| compound | symmetry | system | functional | remark | calculated E_gap [eV] | observed |
|---|---|---|---|---|---|---|
| Mg5STe4 | I-4m2, No. 119 | - | DD-RSH-CAM | - | 3.5 | - |
| Cs4ZnAs2 | R-3m, No. 166 | - | HSE06 | - | 1.2 | - |
| Sc2Au4ZnGa(11-20) slab | R-3m, No. 166 | film thickness 6.9 Å | HISS | - | 0.0 | - |
| MgScGa | P63/mmc | (10-10) surface, 12.3 Å film | r²SCAN+SOC | - | 0.0 | - |
| Sr2CuO2Br(11-20) slab | R-3m, No. 166 | film thickness 8.0 Å | HSEsol | - | 3.0 | - |
| Li8Be4SnGe3 | P-43m | - | HSEsol | - | 0.4 | - |
| PdSe2 (palladium diselenide) | Pa-3, No. 205 | (010) surface plane, film thickness 6.0 Å | optB88-vdW | - | 0.0 | PdSe2 (orthorhombic, Pbca): band gap 0.4 eV (polycrystal, thermal gap, p-type) |
| Sc2In2GaN5 | C2/m, No. 12 | - | HISS | - | 3.2 | - |
| NiCl2 | P63mc | sheet, 1 layer | GW (G0W0 from r²SCAN) | - | 5.6 | bulk NiCl2 (phase not stated): band gap 4.7 eV (charge-transfer gap) |
| Li2UBr6(010) slab | C2/m, No. 12 | film thickness 11.7 Å | PBEsol+U | doubtful | 2.9 | - |
| Mn3Fe6CoNi5 | Cm, No. 8 | - | r²SCAN | - | 0.0 | - |
| Ba2Pb | Pnma | (001) surface, 5.3 Å film | HSE06 | - | 0.0 | - |
| RbNiBr3 | P63/mmc | (11-20) surface, 14.5 Å film | HSEsol | not the ground state | 3.0 | - |
| Ba5SrO6 | C2/m | - | HSE06 | - | 3.5 | - |
| Rb5Au3O2(100) slab | Pbam, No. 55 | film thickness 14.6 Å | HSE06 | - | 1.6 | - |
| InGaAs2 | Cmmm, No. 65 | - | GW (G0W0 from HSE06) | - | 0.9 | Ga0.5In0.5As (alloy, F-43m): band gap 0.81 eV |